a-InGaO (In:Ga = 1:2), O atom (bonded to 2 In and 1 Ga; 3.72 Å from the defect) at an O vacancy holding one H (charge -1; as H on metal; the missing O was bonded to 2 In and 1 Ga; nearest metals Ga at 1.6 Å, In at 2.4 Å, In at 2.5 Å, Ga at 3.2 Å and Ga at 3.4 Å) by r²SCAN (remark: such values missed their lab check; a learned potential made the glass; metals trap two of the electrons, and in HSE06 such forms are almost never as stable as charge +1; includes a lasting rearrangement of the glass) -> quadrupole coupling C_Q of ¹⁷O 5.27 MHz, field-gradient asymmetry η 0.34
amorphous In-Ga oxide (In:Ga = 1:1), O atom (bonded to 4 In; 2.86 Å from the defect) at an O vacancy (charge 0; the missing O was bonded to 3 In and 1 Ga; nearest metals In at 1.7 Å, Ga at 1.8 Å, In at 2.2 Å, In at 2.6 Å and Ga at 3.0 Å) by LAK on r2SCAN geometries (remark: such values missed their lab check; a learned potential made the glass) -> quadrupole coupling C_Q of ¹⁷O -2.96 MHz
amorphous InGaZnO_x (In/Ga/Zn molar ratio 3/2/1), O atom (bonded to 1 In and 3 Zn at 1.93 to 2.08 Å), defect-free, quenched sample 3 by r²SCAN (remark: such values missed their lab check; a learned potential made the glass; the sign means little, as η is near 1) -> quadrupole coupling C_Q of ¹⁷O -2.51 MHz, field-gradient asymmetry η 0.99
a-GaZnO (Ga:Zn = 1:1), O atom (bonded to 2 Ga and 1 Zn; 2.85 Å from the defect) at an O vacancy holding one H (charge -1; as H on metal; the missing O was bonded to 2 Ga and 1 Zn; nearest metals Ga at 1.9 Å, Zn at 2.1 Å, Ga at 2.6 Å, Zn at 3.0 Å and Zn at 3.1 Å) by r²SCAN (remark: such values missed their lab check; a learned potential made the glass; metals trap two of the electrons) -> quadrupole coupling C_Q of ¹⁷O 4.48 MHz, field-gradient asymmetry η 0.25
amorphous InGaZnO_x (In/Ga/Zn molar ratio 3/1/1), O atom (bonded to 3 In and 1 Zn; 3.75 Å from the defect) at interstitial H (charge -1; as H on metal; nearest metals Zn at 1.9 Å, In at 1.9 Å, In at 2.1 Å, In at 3.1 Å and In at 3.2 Å) by LAK on r2SCAN geometries (remark: such values missed their lab check; a learned potential made the glass; usually not the lowest form at this charge; includes a lasting rearrangement of the glass) -> quadrupole coupling C_Q of ¹⁷O 2.27 MHz
amorphous InGaZnO_x (In/Ga/Zn molar ratio 10/1/1), O atom (bonded to 3 In and 1 Zn; 3.37 Å from the defect) at an O vacancy (charge 0; the missing O was bonded to 3 In and 1 Zn; nearest metals In at 2.1 Å, In at 2.1 Å, Zn at 2.6 Å, In at 2.9 Å and Zn at 3.7 Å) by r²SCAN (remark: such values missed their lab check; a learned potential made the glass) -> quadrupole coupling C_Q of ¹⁷O 3.05 MHz, field-gradient asymmetry η 0.76
amorphous InGaZnO_x (In/Ga/Zn molar ratio 1/2/1), O atom (bonded to 1 Ga and 3 Zn at 1.90 to 2.06 Å), defect-free, quenched sample 7 by r²SCAN (remark: such values missed their lab check; a learned potential made the glass) -> quadrupole coupling C_Q of ¹⁷O 2.28 MHz, field-gradient asymmetry η 0.70
amorphous InGaZnO_x (In/Ga/Zn molar ratio 1/1/2), O atom (bonded to 1 In, 1 Ga and 2 Zn at 1.84 to 2.26 Å), defect-free, quenched sample 8 by HSE06 on r2SCAN geometries (remark: such values missed their lab check; a learned potential made the glass) -> quadrupole coupling C_Q of ¹⁷O -1.72 MHz
amorphous InGaZnO_x (In/Ga/Zn molar ratio 1/4/1), O atom (bonded to 1 In and 2 Ga; 2.59 Å from the defect) at an O vacancy holding one H (charge -1; as H on metal; the missing O was bonded to 1 In and 3 Ga; nearest metals Ga at 1.8 Å, Ga at 2.0 Å, In at 2.5 Å, Ga at 2.5 Å and Ga at 3.1 Å) by LAK on r2SCAN geometries (remark: such values missed their lab check; a learned potential made the glass; metals trap two of the electrons, and in HSE06 such forms are almost never as stable as charge +1) -> quadrupole coupling C_Q of ¹⁷O 5.22 MHz
amorphous Ga-Zn oxide (Ga:Zn = 1:2), O atom (bonded to 4 Zn; 3.49 Å from the defect) at interstitial H (charge +1; as a hydroxyl; nearest metals Ga at 2.2 Å, Ga at 2.4 Å, Zn at 2.5 Å, Zn at 2.7 Å and Zn at 2.9 Å) by HSE06 on r2SCAN geometries (remark: such values missed their lab check; a learned potential made the glass; the sign means little, as η is near 1) -> quadrupole coupling C_Q of ¹⁷O -1.33 MHz
a-GaZnO (Ga:Zn = 5:1), O atom (bonded to 3 Ga; 3.59 Å from the defect) at an O vacancy holding one H (charge -1; as H on metal; the missing O was bonded to 3 Ga; nearest metals Ga at 1.5 Å, Ga at 1.5 Å, Ga at 1.8 Å, Ga at 3.3 Å and Ga at 3.5 Å) by HSE06 on r2SCAN geometries (remark: such values missed their lab check; a learned potential made the glass; metals trap two of the electrons) -> quadrupole coupling C_Q of ¹⁷O 4.78 MHz
amorphous In-Zn oxide (In:Zn = 5:1), O atom (bonded to 4 In; 3.58 Å from the defect) at an O vacancy (charge +2; the missing O was bonded to 3 In; nearest metals In at 1.9 Å, In at 2.0 Å, In at 2.2 Å, In at 3.7 Å and In at 3.9 Å) by HSE06 on r2SCAN geometries (remark: such values missed their lab check; a learned potential made the glass) -> quadrupole coupling C_Q of ¹⁷O -2.31 MHz
amorphous InGaZnO_x (In/Ga/Zn molar ratio 2/3/1), O atom (bonded to 1 In and 2 Ga at 1.83 to 2.16 Å), defect-free, quenched sample 7 by r²SCAN (remark: such values missed their lab check; a learned potential made the glass) -> quadrupole coupling C_Q of ¹⁷O 5.63 MHz, field-gradient asymmetry η 0.25
amorphous In-Zn oxide (In:Zn = 1:5), O atom (bonded to 1 In and 2 Zn at 1.94 to 2.15 Å), defect-free, quenched sample 5 by r²SCAN (remark: such values missed their lab check; a learned potential made the glass) -> quadrupole coupling C_Q of ¹⁷O 2.31 MHz, field-gradient asymmetry η 0.82
a-InZnO (In:Zn = 2:1), O atom (bonded to 2 In and 1 Zn; 2.75 Å from the defect) at interstitial H (charge -1; as H on metal; nearest metals Zn at 1.7 Å, In at 2.1 Å, In at 2.2 Å, In at 3.0 Å and In at 3.0 Å) by HSE06 on r2SCAN geometries (remark: such values missed their lab check; a learned potential made the glass; usually not the lowest form at this charge) -> quadrupole coupling C_Q of ¹⁷O 4.92 MHz
a-InZnO (In:Zn = 1:3), O atom (bonded to 1 In and 3 Zn; 2.77 Å from the defect) at an O vacancy holding two H (charge 0; as two H on metals; the missing O was bonded to 1 In and 3 Zn; nearest metals In at 2.0 Å, Zn at 2.1 Å, Zn at 2.1 Å, Zn at 2.3 Å and In at 3.3 Å) by LAK on r2SCAN geometries (remark: such values missed their lab check; a learned potential made the glass) -> quadrupole coupling C_Q of ¹⁷O 4.48 MHz
a-GaZnO (Ga:Zn = 2:1), O atom (bonded to 2 Ga and 1 Zn; 3.21 Å from the defect) at an O vacancy (charge 0; the missing O was bonded to 2 Ga and 1 Zn; nearest metals Ga at 1.4 Å, Ga at 1.6 Å, Zn at 2.4 Å, Ga at 3.1 Å and Ga at 3.3 Å) by HSE06 on r2SCAN geometries (remark: such values missed their lab check; a learned potential made the glass) -> quadrupole coupling C_Q of ¹⁷O 4.26 MHz
a-In<sub>2</sub>O<sub>3</sub>, O atom (bonded to 4 In; 3.90 Å from the defect) at an O vacancy with one H 3.3 Å away (charge -1; as H on metal; the missing O was bonded to 3 In; the metals nearest to the vacant site are In at 1.4 Å, In at 1.9 Å, In at 2.3 Å, In at 3.1 Å and In at 3.8 Å) by HSE06 on r2SCAN geometries (remark: such values missed their lab check; a learned potential made the glass; metals trap two of the electrons, and in HSE06 such forms are almost never as stable as charge +1) -> quadrupole coupling C_Q of ¹⁷O 2.88 MHz
amorphous In-Ga oxide (In:Ga = 2:1), O atom (bonded to 2 In and 1 Ga; 2.66 Å from the defect) at interstitial H (charge -1; as H on metal; nearest metals In at 1.9 Å, In at 1.9 Å, Ga at 2.6 Å, In at 3.2 Å and Ga at 3.3 Å) by LAK on r2SCAN geometries (remark: such values missed their lab check; a learned potential made the glass; usually not the lowest form at this charge; includes a lasting rearrangement of the glass) -> quadrupole coupling C_Q of ¹⁷O 5.10 MHz
amorphous InGaZnO_x (In/Ga/Zn molar ratio 1/1/4), O atom (bonded to 1 In, 1 Ga and 1 Zn; 3.38 Å from the defect) at interstitial H (charge -1; as a hydroxyl; nearest metals Ga at 2.4 Å, Ga at 2.6 Å, Ga at 2.6 Å, Zn at 2.7 Å and Zn at 2.8 Å) by r²SCAN (remark: such values missed their lab check; a learned potential made the glass; it may ionize in a larger cell; metals trap two of the electrons, and in HSE06 such forms are almost never as stable as charge +1; includes a lasting rearrangement of the glass) -> quadrupole coupling C_Q of ¹⁷O 5.37 MHz, field-gradient asymmetry η 0.42
a-InZnO (In:Zn = 1:1), O atom (bonded to 1 In and 2 Zn; 3.52 Å from the defect) at an O vacancy (charge 0; the missing O was bonded to 1 In and 2 Zn; nearest metals In at 1.2 Å, Zn at 1.8 Å, Zn at 1.8 Å, In at 3.4 Å and Zn at 3.5 Å) by LAK on r2SCAN geometries (remark: such values missed their lab check; a learned potential made the glass) -> quadrupole coupling C_Q of ¹⁷O 3.57 MHz
amorphous InGaZnO_x (In/Ga/Zn molar ratio 3/1/2), O atom (bonded to 3 In and 1 Zn; 3.02 Å from the defect) at an O vacancy (charge 0; the missing O was bonded to 4 In; nearest metals In at 2.0 Å, In at 2.1 Å, In at 2.2 Å, In at 2.6 Å and Ga at 3.5 Å) by r²SCAN (remark: such values missed their lab check; a learned potential made the glass; includes a lasting rearrangement of the glass; the sign means little, as η is near 1) -> quadrupole coupling C_Q of ¹⁷O 2.61 MHz, field-gradient asymmetry η 0.92
amorphous InGaZnO_x (In/Ga/Zn molar ratio 5/1/6), O atom (bonded to 3 In and 1 Ga at 1.87 to 2.43 Å), defect-free, quenched sample 7 by HSE06 on r2SCAN geometries (remark: such values missed their lab check; a learned potential made the glass) -> quadrupole coupling C_Q of ¹⁷O -3.90 MHz
a-InGaO (In:Ga = 1:5), O atom (bonded to 3 Ga; 2.84 Å from the defect) at an O vacancy holding two H (charge 0; as two H on metals; the missing O was bonded to 1 In and 2 Ga; nearest metals Ga at 1.6 Å, Ga at 2.1 Å, In at 2.4 Å, Ga at 3.2 Å and Ga at 3.6 Å) by HSE06 on r2SCAN geometries (remark: such values missed their lab check; a learned potential made the glass) -> quadrupole coupling C_Q of ¹⁷O 5.64 MHz
amorphous InGaZnO_x (In/Ga/Zn molar ratio 2/1/3), O atom (bonded to 2 In and 1 Ga; to 1 In, 1 Ga and 1 Zn without the defect; 1.61 Å from the defect) at interstitial H (charge -1; as a hydroxyl; nearest metals Zn at 2.5 Å, Ga at 2.7 Å, Zn at 2.7 Å, In at 2.9 Å and In at 2.9 Å) by LAK on r2SCAN geometries (remark: such values missed their lab check; a learned potential made the glass; it may ionize in a larger cell; metals trap two of the electrons, and in HSE06 such forms are almost never as stable as charge +1; includes a lasting rearrangement of the glass) -> quadrupole coupling C_Q of ¹⁷O -3.37 MHz
amorphous In-Ga-Zn oxide (In:Ga:Zn = 1:3:2), O atom (bonded to 1 In, 1 Ga and 2 Zn; 3.18 Å from the defect) at an O vacancy (charge +2; the missing O was bonded to 1 In and 2 Ga; nearest metals Ga at 2.4 Å, In at 2.5 Å, Ga at 2.5 Å, Zn at 2.9 Å and Zn at 3.3 Å) by HSE06 on r2SCAN geometries (remark: such values missed their lab check; a learned potential made the glass) -> quadrupole coupling C_Q of ¹⁷O 2.33 MHz
a-InGaO (In:Ga = 3:1), O atom (bonded to 4 In; 2.87 Å from the defect) at interstitial H (charge +1; as a hydroxyl; nearest metals In at 2.7 Å, In at 2.7 Å, In at 2.8 Å, In at 2.9 Å and In at 3.0 Å) by HSE06 on r2SCAN geometries (remark: such values missed their lab check; a learned potential made the glass; includes a lasting rearrangement of the glass) -> quadrupole coupling C_Q of ¹⁷O -3.35 MHz
amorphous In-Zn oxide (In:Zn = 1:2), O atom (bonded to 2 In and 2 Zn; 3.96 Å from the defect) at an O vacancy with two H 4.1 and 4.2 Å away (charge 0; as two H on metals; the missing O was bonded to 4 In; the metals nearest to the vacant site are In at 2.3 Å, In at 2.6 Å, In at 2.6 Å, In at 2.8 Å and Zn at 3.0 Å) by r²SCAN (remark: such values missed their lab check; a learned potential made the glass) -> quadrupole coupling C_Q of ¹⁷O -2.47 MHz, field-gradient asymmetry η 0.81
a-GaZnO (Ga:Zn = 1:5), O atom (bonded to 4 Zn at 1.96 to 2.06 Å), defect-free, quenched sample 7 by r²SCAN (remark: such values missed their lab check; a learned potential made the glass) -> quadrupole coupling C_Q of ¹⁷O 3.57 MHz, field-gradient asymmetry η 0.48
a-Ga<sub>2</sub>O<sub>3</sub>, O atom (bonded to 3 Ga; 2.23 Å from the defect) at an O vacancy with one H 2.3 Å away (charge -1; as H on metal; the missing O was bonded to 3 Ga; the metals nearest to the vacant site are Ga at 1.0 Å, Ga at 1.7 Å, Ga at 3.0 Å, Ga at 3.5 Å and Ga at 3.6 Å) by HSE06 on r2SCAN geometries (remark: such values missed their lab check; a learned potential made the glass; metals trap two of the electrons; includes a lasting rearrangement of the glass; the sign means little, as η is near 1) -> quadrupole coupling C_Q of ¹⁷O 4.00 MHz
amorphous InGaZnO_x (In/Ga/Zn molar ratio 5/1/3), O atom (neighbours Ga at 1.86 Å (which has 4 O), In at 2.11 Å (5 O), In at 2.29 Å (5 O), In at 2.53 Å (6 O); 2.48 Å from the defect) at interstitial H (charge -1; as H on metal; nearest metals Zn at 1.7 Å, In at 1.9 Å, Zn at 2.5 Å, Ga at 2.9 Å and In at 3.2 Å) by LAK on r2SCAN geometries (remark: such values missed their lab check; a learned potential made the glass; usually not the lowest form at this charge) -> quadrupole coupling C_Q of ¹⁷O 3.98 MHz, field-gradient asymmetry η 0.82
amorphous InGaZnO_x (In/Ga/Zn molar ratio 2/1/2), O atom (bonded to 1 In and 2 Ga; 2.92 Å from the defect) at an O vacancy (charge +2; the missing O was bonded to 2 In and 1 Zn; nearest metals In at 2.2 Å, In at 2.3 Å, Zn at 2.5 Å, Zn at 2.9 Å and Ga at 3.5 Å) by r²SCAN (remark: such values missed their lab check; a learned potential made the glass) -> quadrupole coupling C_Q of ¹⁷O 5.12 MHz, field-gradient asymmetry η 0.44